Computed values

With r2SCAN, we obtain for Sc2MgIr (P4/mmm) a volume-specific absorption cross-section σ$_{abs}$/V of a small sphere in H₂O (400–700 nm) of 22 μm²/μm³ and a volume-specific absorption cross-section σ$_{abs}$/V of a small sphere in H₂O (700–1350 nm) of 6.9 μm²/μm³. Calculations on tetragonal Fe$_3$Pd$_{12}$Zn (P4/mmm, #123) with r2SCAN yield an average Bader volume of Fe of 10.7 Å^3, an average Bader volume of Pd of 15.6 Å^3 and an average Bader volume of Zn of 11.3 Å^3. With r2SCAN, we obtain for monoclinic Ca$_3$Au$_8$Si$_3$ (C2/m, #12) an elastic constant C$_{11}$ of 115 GPa, an elastic constant C$_{12}$ of 70.5 GPa, an elastic constant C$_{13}$ of 58.1 GPa, an elastic constant C$_{22}$ of 162 GPa, an elastic constant C$_{23}$ of 81.8 GPa and an elastic constant C$_{33}$ of 128 GPa. Calculations on triclinic C$_{10}$H$_{10}$CuN$_2$O$_6$P$_2$ (P$\bar{1}$, #2) with r2SCAN+rVV10 yield an occupation n_2p per N atom of 3.6, a mean energy of the filled nitrogen 2p states measured from the valence band edge of -5.14 eV, an occupation n_1s per H atom of 0.6, a mean energy of the filled hydrogen 1s states measured from the valence band edge of -6.43 eV, an occupation n_3d per Cu atom of 9.2 and a mean energy of the filled copper 3d states measured from the valence band edge of -1.88 eV.